First-principles data

Compound & Space group & Functional & Remark & Formation energy from the elements [eV atom⁻¹] \\
\hline
Ga2Al3As5 & Imm2 & DFT-PBEsol & - & -0.38 \\
TiSn₃S₄Te₂Se₂ & #12 & DFT (LDA) & doubtful: it includes the strain energy of another functional's geometry & -0.52 \\